InGaZnO4 (R3m), -1.5% uniaxial strain along [0001]; DFT (PBEsol); strain energy per atom: 1.504 meV/atom; uniaxial stress (tension positive): -2.608 GPa
monoclinic PtPdGeSi (#6), uniaxial [100] strain of +2.4%, laterally clamped; PET-OMat-S (machine-learned potential); strain energy per atom: 5.625 meV/atom; uniaxial stress (tension positive): 4.528 GPa
MoSeTe, nanosheet, biaxial in-plane strain ε = +1%; DFT (PBEsol); strain energy per atom: 2.348 meV/atom; mean in-plane 2D stress (positive = tensile): 1.212 N/m
ordered TiS$_{1.5}$Se$_{0.5}$, nanosheet, ε = +2% along the shortest lattice translation, zero transverse strain; DFT (PBE); strain energy per atom: 3.227 meV/atom; σ$_{2D}$ (uniaxial, tensile positive): 1.553 N/m
Ta2NbSi6 (C222), -1% biaxial strain in the (001) plane; PET-OMat-S (machine-learned potential); strain energy per atom: 3.421 meV/atom; direction-averaged in-plane stress σ$_{ip}$ (positive for tension): -3.799 GPa
GaTe, nanosheet, biaxial in-plane strain ε = -2.4%; DFT-LDA; strain energy per atom: 11.28 meV/atom; mean in-plane 2D stress (positive = tensile): -2.209 N/m
laitakarite (Bi$_{4}$Se$_{3}$), biaxial ε$_{∥}$ = +2%, (11$\bar{2}$0) plane; PBE+D3(BJ); strain energy per atom: 4.710 meV/atom; direction-averaged in-plane stress σ$_{ip}$ (positive for tension): 1.266 GPa
In3Al3AsSb5 (Pmm2), +2% biaxial strain in the (001) plane; DFT (PBEsol); strain energy per atom: 5.217 meV/atom; direction-averaged in-plane stress σ$_{ip}$ (positive for tension): 1.335 GPa
Ti3Al (P63/mmc), -0.75% biaxial strain in the (0001) plane; DFT (PBEsol); strain energy per atom: 1.601 meV/atom; direction-averaged in-plane stress σ$_{ip}$ (positive for tension): -1.851 GPa
monoclinic Mg$_{3}$Cd$_{4}$HgSe$_{8}$ (#6), biaxial ε$_{∥}$ = +1%, (010) plane; SevenNet-0 (machine-learned potential); strain energy per atom: 1.141 meV/atom; direction-averaged in-plane stress σ$_{ip}$ (positive for tension): 0.639 GPa
Y4Pd4AlBi (P4/m), -3% uniaxial strain along [100]; MACE-MPA-0 (machine-learned potential); strain energy per atom: 3.272 meV/atom; uniaxial stress (tension positive): -1.532 GPa
cubic Hf$_{4}$Co$_{7}$Ge$_{6}$ (#229), biaxial ε$_{∥}$ = -4.5%, (001) plane; PET-MAD-S 1.6 (machine-learned potential); strain energy per atom: 64.96 meV/atom; direction-averaged in-plane stress σ$_{ip}$ (positive for tension): -18.10 GPa